Calculated properties

Compound & Symmetry & Functional & min. optical phonon freq. at Γ (imag. as negative) [cm^-1] \\
\hline
Ti4VBi2 & I4/mcm & MACE-MPA-0 (machine-learned potential) & 63.04 \\